| Formula | Space group | Case | Functional | Remark | Result |
|---|---|---|---|---|---|
| Ag₃Al₅ | No. 1 | neutral missing Al atom (site 5 of 5), periodic cell with 32 atoms | DFT (r2SCAN) | - | density of states within about 0.4 eV of the Fermi level 0.318 states/eV per atom |
| MnFe₃Se₄ | No. 111 | - | GAM | - | density of states within about 0.4 eV of the Fermi level 0.819 states/eV per atom; spin polarisation near the Fermi level 24.96 %; largest spin moment on one atom 3.076 μB |
| WPt₃ | No. 59 | - | r2SCAN+SOC | - | volume 15.2 Å³/atom |
| Hf₆TiC₄N₃ | No. 160 | O dopant on a N site (site 3 of 3), site fraction 1/12 | DFT (r2SCAN) | - | lattice constant a 3.227 Å; lattice constant c 55.08 Å; mean distance from the doped site to its 6 nearest neighbours 2.355 Å; change in volume per atom 0.074 % |
| UPdSb₂ | No. 129 | neutral missing Pd atom, periodic cell with 32 atoms | DFT (PBEsol) | - | mean outward shift of the defect site's first shell of neighbours -0.041 Å; largest shift of a host atom 0.122 Å |
| LaMnRhGe₂ | No. 119 | Co dopant on a Rh site, site fraction 1/6 | DFT (PBEsol) | doubtful | density of states within about 0.4 eV of the Fermi level 0.687 states/eV per atom; spin polarisation near the Fermi level 0.48 %; net spin moment of the cell 0.356 μB; largest spin moment on one atom 2.654 μB |
| CaRuBN | P4/nmm | - | DFT (PBEsol) | - | volume 12.7 Å³/atom |
| BaMg5Au2 | Immm | - | DFT (LDA) | doubtful: it includes the strain energy of another functional's geometry | formation energy -0.44 eV/atom |